Computed values

Calculations on an O atom (bonded to 2 Ga and 1 Zn; 2.89 Å from the defect) at an O vacancy holding one H (charge -1; as H on metal; the missing O was bonded to 1 In, 2 Ga and 1 Zn; nearest metals Ga at 1.9 Å, Ga at 2.2 Å, In at 2.3 Å, Ga at 2.9 Å and Zn at 3.0 Å) in amorphous InGaZnO4 of low density (4.75 g/cm³) with LAK on r2SCAN geometries (remark: such values missed their lab check; a learned potential made the glass; metals trap two of the electrons, and in HSE06 such forms are almost never as stable as charge +1) yield a nuclear quadrupole coupling constant C_Q of ¹⁷O of 4.45 MHz.